First-principles data

We ran r²SCAN+rVV10 on MnN2F2 (space group C2/m) and found that its smallest nitrogen–nitrogen separation d_min is 1.09 Å and its first-neighbor distance r(Mn–F) is 2.13 Å.
When Fe4AgAl5 (space group P4/mmm) is calculated with DFT-r2SCAN, the first-neighbor distance r(Fe–Al) is 2.48 Å and the first-neighbor distance r(Ag–Al) is 2.79 Å.
We ran DFT-r2SCAN on Ca3Au9In2 (space group Immm) and found that its smallest gold–gold separation d_min is 2.69 Å, its first-neighbor distance r(Au–In) is 2.81 Å and its first-neighbor distance r(Ca–Au) is 3.12 Å.
When KNpN2 (space group C2/m) is calculated with DFT-r2SCAN, the first-neighbor distance r(Np–N) is 1.97 Å and the first-neighbor distance r(K–N) is 2.91 Å.
When Cs2SbBr6Cl (space group Fm-3m) is calculated with r²SCAN+rVV10, the first-neighbor distance r(Sb–Br) is 2.62 Å, the first-neighbor distance r(Br–Cl) is 3.03 Å and the first-neighbor distance r(Cs–Br) is 4.00 Å.
When Nb2Mn3Co (space group P63/mmc) is calculated with DFT-r2SCAN, the smallest manganese–manganese separation d_min is 2.44 Å, the first-neighbor distance r(Mn–Co) is 2.45 Å and the first-neighbor distance r(Nb–Mn) is 2.86 Å.
We ran r²SCAN+rVV10 on K2YbMgP2 (space group P-4m2) and found that its first-neighbor distance r(Mg–P) is 2.73 Å, its first-neighbor distance r(Yb–P) is 2.73 Å and its first-neighbor distance r(K–P) is 3.33 Å.
We ran DFT-r2SCAN on Ca4Ni2RhC5 (space group C2/m) and found that its smallest carbon–carbon separation d_min is 1.29 Å, its first-neighbor distance r(Ni–C) is 1.79 Å, its first-neighbor distance r(Rh–C) is 1.96 Å and its first-neighbor distance r(Ca–C) is 2.52 Å.
We ran DFT-r2SCAN on LaAuZn3 (space group Cmcm) and found that its smallest zinc–zinc separation d_min is 2.53 Å, its first-neighbor distance r(Au–Zn) is 2.56 Å and its first-neighbor distance r(La–Au) is 3.24 Å.
We ran DFT-r2SCAN on ZrPdCu2 (space group Cmcm) and found that its smallest copper–copper separation d_min is 2.44 Å and its first-neighbor distance r(Zr–Pd) is 2.66 Å.
When potassium aurate(III) (space group Pmmm) is calculated with DFT-r2SCAN, the first-neighbor distance r(Au–O) is 2.01 Å and the first-neighbor distance r(K–O) is 2.83 Å.
When GaSiF5 (space group Immm) is calculated with DFT-r2SCAN, the first-neighbor distance r(Si–F) is 1.65 Å and the first-neighbor distance r(Ga–F) is 2.50 Å.
We ran DFT-r2SCAN on La3CoRh (space group P21/m) and found that its smallest cobalt–cobalt separation d_min is 2.23 Å, its first-neighbor distance r(La–Rh) is 2.80 Å and its first-neighbor distance r(La–Co) is 2.88 Å.
When Cs6RaBr8 (space group R-3) is calculated with r²SCAN+rVV10, the first-neighbor distance r(Ra–Br) is 3.27 Å and the first-neighbor distance r(Cs–Br) is 3.59 Å.
We ran DFT-r2SCAN on SrAuSn (space group Pnma) and found that its first-neighbor distance r(Au–Sn) is 2.78 Å, its first-neighbor distance r(Sr–Au) is 3.28 Å and its first-neighbor distance r(Sr–Sn) is 3.34 Å.
When NaTbIn2Cl6 (space group P21/c) is calculated with r²SCAN+rVV10, the first-neighbor distance r(Tb–Cl) is 2.64 Å, the first-neighbor distance r(Na–Cl) is 2.73 Å and the first-neighbor distance r(In–Cl) is 3.10 Å.
We ran DFT-r2SCAN on Ti2Ni2Sn (space group Cmmm) and found that its smallest nickel–nickel separation d_min is 2.38 Å, its first-neighbor distance r(Ni–Sn) is 2.52 Å and its first-neighbor distance r(Ti–Ni) is 2.55 Å.
When Ti2PtSi2 (space group Immm) is calculated with DFT-r2SCAN, the smallest silicon–silicon separation d_min is 2.29 Å, the first-neighbor distance r(Pt–Si) is 2.38 Å and the first-neighbor distance r(Ti–Si) is 2.67 Å.
We ran DFT-r2SCAN on RhAl2 (space group Fd-3m) and found that its first-neighbor distance r(Rh–Al) is 2.49 Å.
We ran DFT-r2SCAN on LaCuON (space group P4/nmm) and found that its first-neighbor distance r(Cu–N) is 2.06 Å and its first-neighbor distance r(La–O) is 2.34 Å.
When Ba2SrAu3 (space group P-3m1) is calculated with DFT-r2SCAN, the first-neighbor distance r(Ba–Au) is 3.34 Å and the first-neighbor distance r(Sr–Au) is 3.36 Å.
We ran r²SCAN+rVV10 on Cs2Pb3S4 (space group C2/c) and found that its first-neighbor distance r(Pb–S) is 2.65 Å and its first-neighbor distance r(Cs–S) is 3.46 Å.
We ran DFT-r2SCAN on Mg3Au2Zn2 (space group Cmmm) and found that its smallest zinc–zinc separation d_min is 2.44 Å, its first-neighbor distance r(Au–Zn) is 2.64 Å, its first-neighbor distance r(Mg–Zn) is 2.81 Å and its smallest magnesium–magnesium separation d_min is 2.93 Å.
When C13H14ClNO7S (space group P-1) is calculated with r²SCAN+rVV10, the first-neighbor distance r(C–H) is 1.08 Å, the first-neighbor distance r(C–O) is 1.21 Å, the first-neighbor distance r(C–N) is 1.29 Å, the smallest carbon–carbon separation d_min is 1.39 Å, the first-neighbor distance r(O–S) is 1.44 Å and the first-neighbor distance r(C–Cl) is 1.73 Å.
We ran DFT-r2SCAN on ZnGa2Se4 (space group P-42m) and found that its first-neighbor distance r(Ga–Se) is 2.43 Å and its first-neighbor distance r(Zn–Se) is 2.46 Å.
We ran DFT-r2SCAN on Ag5GaAl6 (space group C2/m) and found that its first-neighbor distance r(Ag–Al) is 2.76 Å and its first-neighbor distance r(Ga–Al) is 2.78 Å.
We ran DFT-r2SCAN on Dy3Ni6Al2 (space group Im-3m) and found that its first-neighbor distance r(Ni–Al) is 2.45 Å and its first-neighbor distance r(Dy–Ni) is 2.76 Å.
When RaPuBr6 (space group R-3) is calculated with r²SCAN+rVV10, the first-neighbor distance r(Pu–Br) is 2.76 Å and the first-neighbor distance r(Ra–Br) is 3.32 Å.
We ran r²SCAN+U on Cu2FeTi3(PO4)6 (space group P1) and found that its first-neighbor distance r(P–O) is 1.51 Å, its first-neighbor distance r(Ti–O) is 1.87 Å, its first-neighbor distance r(Fe–O) is 1.92 Å and its first-neighbor distance r(Cu–O) is 1.94 Å.
We ran DFT-r2SCAN on disodium acetylide (space group I41/acd) and found that its smallest carbon–carbon separation d_min is 1.25 Å and its first-neighbor distance r(Na–C) is 2.60 Å.
We ran r²SCAN+rVV10 on Cs2NaLuBi2 (space group Ibam) and found that its first-neighbor distance r(Lu–Bi) is 3.04 Å, its first-neighbor distance r(Na–Bi) is 3.28 Å and its first-neighbor distance r(Cs–Bi) is 3.97 Å.
When SmAuBi2 (space group P4/nmm) is calculated with r²SCAN+rVV10, the first-neighbor distance r(Au–Bi) is 2.97 Å, the smallest bismuth–bismuth separation d_min is 3.25 Å and the first-neighbor distance r(Sm–Au) is 3.27 Å.